First-principles data

fct CoPt
functional: HSE06
remark: doubtful: the cell isn't fully relaxed
calculated band gap Eg: 0.00 eV
experiment: CoPt (phase not stated): band gap 0 eV (metallic, no gap)